Computed values

Neutral antisite Al on the Y sublattice (Al_{Y}) in YSc₂Al in P4/mmm, #123 (32-atom cell, from the pure elements) was studied in MACE-MPA-0 (machine-learned potential), where its E_f equals -0.31 eV.
Within r²SCAN, a neutral vacant Se site (Va_{Se}) (site 2 of 4) in TaSn₂S₂Se₄ in P3m1, #156 (36-atom cell, from the pure elements) (remark: doubtful: it includes the strain energy of another functional's geometry) is found to have an E_f of 1.50 eV.
A neutral vacant Nb site (Va_{Nb}) (site 3 of 4) in TaNb₇N₅ in Amm2, #38 (26-atom cell, from the pure elements) was studied in HSE (remark: doubtful: it includes the strain energy of another functional's geometry), where its E_f equals 2.28 eV.
Neutral interstitial B (Bᵢ) in Zr₄CuC₂ in Cmcm, #63 (28-atom cell, from the pure elements) was studied in PET-OMat-S (machine-learned potential), where its E_f equals 0.95 eV.
Within r²SCAN+D3(BJ), a neutral vacant O site (Va_{O}) (site 1 of 6) in MgZnSn₃O₈ in Cm, #8 (26-atom cell, from the pure elements) is found to have an E_f of 4.44 eV.
Within HSE, neutral antisite La on the Pd sublattice (La_{Pd}) in La₂PdCu₃Al₄ in P-4m2, #115 (40-atom cell, from the pure elements) (remark: doubtful: it includes the strain energy of another functional's geometry) is found to have an E_f of 2.76 eV.
A neutral Ni-on-Co antisite in ZrCoNiZn in F-43m (32-atom cell, from the pure elements) was studied in HSE (remark: doubtful: it includes the strain energy of another functional's geometry), where its E_f equals -6.96 eV.
Within DFT-LDA, neutral interstitial N (Nᵢ) in Zr₆TiC₇ in R-3m, #166 (42-atom cell, from the pure elements) (remark: doubtful: it includes the strain energy of another functional's geometry) is found to have an E_f of 0.66 eV.